silicon carbide (P63mc, #186), P_Si at the Si core of the basal-plane 90° Shockley partial dislocation, 4H polytype, Burgers vector 1/3⟨1-100⟩, line along ⟨11-20⟩, glide plane (0001), core structure: glide set, with the double-period reconstruction, one defect per 12.3 Å of line by DFT-r2SCAN (remark: this method missed its lab check in Si) => Eb to the dislocation (q = +1, Eb > 0 attractive) 0.75 eV
silicon (Fd-3m, #227), tin on the silicon site at the undissociated 60° dislocation, Burgers vector 1/2⟨110⟩, line along ⟨110⟩, glide plane (111), core structure: glide set, with a 5/7 ring and its core atoms paired along the line, one defect per 15.4 Å of line by DFT-r2SCAN (remark: this method missed its lab check; the clean dislocation would itself be charged) => Eb to the dislocation (q = 0, Eb > 0 attractive) 0.81 eV
copper (Fm-3m, #225), Sc solute substituting for Cu at the edge dislocation with Burgers vector 1/2⟨110⟩, 1/2⟨110⟩(111) slip system, dislocation line along ⟨112⟩, one defect every 8.7 Å along the dislocation by r2SCAN on PBEsol geometries (remark: this method missed its lab check) => Eb to the dislocation, positive if attractive 0.51 eV
Mo (Im-3m), Ta on Mo's site at the 1/2⟨111⟩ edge dislocation, Burgers vector 1/2⟨111⟩, line along ⟨112⟩, glide plane (110), one defect per 7.7 Å of line by r2SCAN on PBEsol geometries (remark: this method missed its lab check in other metals) => Eb to the dislocation, positive if attractive 0.24 eV
Ge (Fd-3m), Ga on Ge's site at the 30° Shockley partial, Burgers vector 1/6⟨112⟩, line along ⟨110⟩, glide plane (111), core structure: glide set, with its core atoms paired along the line, one defect per 16.1 Å of line by DFT-r2SCAN (remark: this method missed its lab check in Si) => Eb to the dislocation (q = -1, Eb > 0 attractive) 0.16 eV
W (Im-3m), Co on W's site at the 1/2⟨111⟩ screw dislocation, Burgers vector 1/2⟨111⟩, line along ⟨111⟩, one defect per 8.2 Å of line by r2SCAN on PBEsol geometries (remark: this method missed its lab check; relaxed with another moment than this method's) => Eb to the dislocation, positive if attractive 0.50 eV
gallium arsenide (F-43m, #216), substitutional Ga on the As site at a perfect screw dislocation, Burgers vector 1/2⟨110⟩, line along ⟨110⟩, core structure: glide set, reconstructed with a double period, one defect per 16.0 Å of line by dielectric-dependent r2SCAN hybrid on r2SCAN geometries (remark: the same calculation in r2SCAN missed its lab check in Si) => segregation energy from the bulk (charge state -1) to the dislocation core (charge state 0), Fermi level at mid-gap, sign chosen so that positive means attraction 1.37 eV
rhodium (Fm-3m, #225), Rh-site V impurity at the 60° dislocation (b = 1/2⟨110⟩), 1/2⟨110⟩(111) slip system, dislocation line along ⟨110⟩, one defect every 8.0 Å along the dislocation by DFT-PBEsol (remark: the same calculation in r2SCAN missed its lab check in other metals) => Eb to the dislocation, positive if attractive 0.15 eV
gallium nitride (P63mc, #186), substitutional H on the N site at a pure-edge threading dislocation (b = a), Burgers vector 1/3⟨11-20⟩, line along [0001], glide plane (1-100), core structure: 5/7 ring, one defect per 10.4 Å of line by DFT-r2SCAN (remark: this method missed its lab check in Si) => Eb to the dislocation, attraction positive, EF − E_VBM = 51% of Eg, q = 0 at the core and +2 in the bulk 4.57 eV, Eb to the dislocation (q = 0, Eb > 0 attractive) 5.52 eV